decomposition of adsorbed SiH3CH3 to adsorbed SiH2CH3 and adsorbed H on silicon-terminated C54 TiSi2(111) with 10.3 preadsorbed chlorine atoms per square nanometer, simulation cell of 1.36 nm² in the surface plane
functional: r²SCAN+rVV10//rev-vdW-DF2
remark: the same calculation in rev-vdW-DF2 missed its lab check on clean surfaces' barriers; the layer has a lower arrangement that the search missed; the barrier may be too high, as the path starts above the reactants' lowest state; the surface itself rearranges; counts from the reactant's rearranged layer; the top may be too high, as its layer is in a higher form than the reactant's; may include a further rebuilding of the surface; it binds differently on the clean surface; the clean surface's value is doubtful
energy of the transition state less that on the clean surface, both relative to the gas: 1.80 eV